With r2SCAN+D4, we obtain for La3GeTe2 (P-3m1) a volume per atom of 33.1 Å^3/atom. With r²SCAN, we obtain for CoPtGe2 (P21/m) a crystallographic density Dx of 11.36 g cm⁻³, an energy relative to the most stable decomposition products of -16 meV/atom, a cohesion energy of 4.85 eV per atom and a density of states at the Fermi level of 0.19 per eV per atom. With PBEsol, we obtain for La₂NS (R3̄m, rhombohedral) a crystallographic density Dx of 6.38 g cm⁻³, an energy relative to the most stable decomposition products of 2 meV/atom and a density of states at the Fermi level of 0.39 per eV per atom. With r²SCAN, we obtain for Ta8SeS (Cm) a magnetic moment of 0.00 μB per atom. With r²SCAN, we obtain for Zr₆RuSb₂ (P6̄2m, hexagonal) a volume per atom of 21.8 Å^3/atom. With r²SCAN, we obtain for Ti₅N₆ (P4̄m2, tetragonal) a G of 74 GPa and an E-modulus of 186 GPa. As measured, LuF3 (Pnma) has a formation enthalpy of -1680 kJ/mol. Calculations on lutetium fluoride (LuF₃) (P3̄c1, trigonal) with r²SCAN yield a ΔHf of -4.35 eV per atom. With r2SCAN+rVV10, against HSE06's band edges, we obtain for an O-for-F substitution (O_F) in palladium tetrafluoride (PdF₄) (Fdd2, orthorhombic) a depth of the donor charge transition level from the CBM of 2.33 eV, an acceptor CTL w.r.t. VBM of 2.56 eV, a depth of the defect's deepest level from the nearer band edge of 0.65 eV, an acceptor-related emission peak energy of 2.41 eV and a classical energy barrier to non-radiative capture at the defect of 10.19 eV. With r2SCAN+U+rVV10, we obtain for TiRuO₃ (R3̄, rhombohedral) a ΔHf of -2.13 eV per atom. Calculations on Li3Sr4Mg3Ga4Al6N15 (P1) with r²SCAN yield a theoretical band gap of 2.83 eV. With r²SCAN, we obtain for CaPtSiO₅ (P2₁2₁2₁, orthorhombic) a magnetic moment of 0.00 μB per atom. Calculations on Hg₂OsO₆ (P4₂/mnm, tetragonal) with r²SCAN yield a magnetic moment of 0.00 μB per atom.